First-principles data

DFT (r2SCAN) run on PdCuAl₂ (Fm-3m) finished: calculated density = 6.84 g cm⁻³, energy above the convex hull of competing phases = 23 meV per atom, cohesion energy = 4.36 eV per atom, electronic DOS g(EF) = 0.20 per eV per atom
DFT (r2SCAN) run on PaZn₂Al₂ (I4/mmm) finished: calculated density = 7.60 g cm⁻³, cohesion energy = 3.55 eV per atom, electronic DOS g(EF) = 0.497 per eV per atom
DFT (r2SCAN) run on YSc₃Ge₂C (P4/mmm) finished: calculated density = 4.54 g cm⁻³, energy above the convex hull of competing phases = 8 meV per atom, cohesion energy = 5.45 eV per atom, electronic DOS g(EF) = 0.08 per eV per atom
DFT (PBEsol) run on Zr₅MoSb₂ (I4/mcm) finished: calculated density = 7.80 g cm⁻³, electronic DOS g(EF) = 0.94 per eV per atom
r2SCAN+rVV10 run on Ba₂ReO₅(CN) (Pm) finished: calculated density = 5.44 g cm⁻³, energy above the convex hull of competing phases = 209 meV per atom, cohesion energy = 5.92 eV per atom
r2SCAN+rVV10 run on double perovskite Cs₂NaErCl₆ finished: calculated density = 3.75 g cm⁻³, energy above the convex hull of competing phases = -31 meV per atom
r2SCAN+rVV10 run on Rb2CS3 (Fmm2) finished: calculated density = 2.28 g cm⁻³, energy above the convex hull of competing phases = 139 meV per atom, cohesion energy = 3.77 eV per atom
DFT (r2SCAN) run on BaY₂ZnO₅ (Pnma) finished: calculated density = 6.14 g cm⁻³, energy above the convex hull of competing phases = 1 meV per atom, cohesion energy = 6.05 eV per atom